Computed values

formula & space group & theory & remark & enthalpy of formation [eV/atom] & measured \\
\hline
Ga2Al4NSb5 & P3m1 & LAK & doubtful: it includes the strain energy of another functional's geometry & -0.05 & - \\
Hf1 O4 Si1 & F-43m, cubic & LDA & - & -3.36 & Hf1 O4 Si1 (hafnon (zircon structure), I41/amd): formation enthalpy -2050.6 kJ/mol (298 K, drop solution calorimetry) \\
B2 NiSi & Pm-3m, cubic & vdW-DF2 & - & 0.05 & NiSi (Pnma): formation enthalpy -89.6 kJ/mol (298 K) \\
Y3Co6NiC2 & P63/mmc & GGA-PBE & - & -0.26 & - \\
Ga4 K4 S1 Se7 & P3m1, trigonal & vdW-DF-cx & doubtful: it includes the strain energy of another functional's geometry & -0.12 & - \\
Cd2 Mg2 Se1 Te3 & C2, monoclinic & PET-OMAD-S+D3(BJ) (machine-learned potential) & - & -0.58 & - \\
GaAl2P2As & P3m1 & GGA-PBEsol & - & -0.46 & - \\
Hg1 S1 Sn1 Te1 & R3m, rhombohedral & GGA-PBEsol & - & -0.07 & - \\
Ba2 K1 Nb3 O9 & P-3m1, trigonal & MACE-MPA-0 (machine-learned potential) & - & -2.83 & - \\
Ce1 O2 & P4$_2$/mnm, tetragonal & GGA-PBE & - & -3.31 & Ce1 O2 (CaF2 type, Fm-3m): formation enthalpy -260.5 kcal/mol (298 K) \\
Ag1 B2 Co1 & Amm2, orthorhombic & LDA & doubtful: it includes the strain energy of another functional's geometry & 0.31 & - \\
Al1 Ga1 Sb3 Tl1 & Imm2, orthorhombic & SevenNet-0 (machine-learned potential) & - & -0.07 & - \\
B6 Fe2 Gd5 & R-3m, rhombohedral & PBE+U & - & -0.43 & - \\
Ca2TiNbO6 & P4/mmm & r²SCAN & - & -3.20 & - \\
Ga1 In1 Se1 Te1 & P3m1, trigonal & GGA-PBEsol & - & -0.22 & - \\
Fe2 K2 O7 Zn4 & P4$_2$/mnm, tetragonal & PBE+U & - & -1.66 & - \\
Ca2GaTaO6 & I4/m & GGA-PBEsol & - & -2.86 & - \\
Ge1 Hf1 Se8 Si1 Zr1 & I-4, tetragonal & GGA-PBE & - & -0.63 & - \\
Bi1 Co5 Gd4 Ho8 & Immm, orthorhombic & PBE+U & - & -0.26 & - \\
K2 O3 Pb1 Sn1 & C2, monoclinic & PBE+D3(BJ) & doubtful: it includes the strain energy of another functional's geometry & -1.40 & - \\
Ge2 Sb3 Sc1 Se4 Te4 & Cm, monoclinic & PET-OMAD-S (machine-learned potential) & - & -0.29 & - \\
Ru1 Ta1 & R-3m, rhombohedral & PW91 & - & -0.02 & - \\
Nb2 P3 Ta1 & Fdd2, orthorhombic & GGA-PBE & - & -1.02 & - \\
YbC6 & P63/mmc & PBE+D3(BJ) & doubtful: it includes the strain energy of another functional's geometry & -0.19 & - \\